First-principles data

Formula  System  Theory  Remark  Transition-state destabilisation relative to the clean surface, both energies referenced to the gas (positive = less stable) [eV]
Mo(CH2CHCHCH2)(CH2CHCCH2)(ads) → Mo(CH2CHCHCH2)(ads) + CH2CHCCH2(ads) on O-covered Mo(110), initial O coverage 8.0 atoms nm⁻²  in-plane cell area 1.12 nm²  RPBE//rev-vdW-DF2  the layer rearranges into a higher form than its reference, and a lower one may exist; the clean surface was searched harder than the layer; DFT didn't follow the whole path; it binds differently on the clean surface  2.53